At the GGA-PBEsol level, Ti-site Mo (Mo<sub>Ti</sub>) in orthorhombic TiNb<sub>6</sub>Ga (space group Amm2) (1 out of 4) shows a mean density of states in a window of roughly ±0.4 eV centred on E<sub>F</sub> of 0.990 states/eV per atom.

According to GGA-PBEsol, Ti-site Ta (Ta<sub>Ti</sub>) (12-fold site) in tetragonal Ti<sub>6</sub>Ga<sub>2</sub>C (space group P4/mmm) (1 out of 24) has a mean density of states in a window of roughly ±0.4 eV centred on E<sub>F</sub> of 0.989 states/eV per atom.

At the HSE level, rhombohedral Pd<sub>3</sub>Te<sub>8</sub> (space group R-3) shows a mean density of states in a window of roughly ±0.4 eV centred on E<sub>F</sub> of 0.434 states/eV per atom.

According to r²SCAN, TaMnIrRh (space group I-4m2) has a mean density of states in a window of roughly ±0.4 eV centred on E<sub>F</sub> of 0.650 states/eV per atom and a maximum atom-resolved spin moment of 3.642 μB.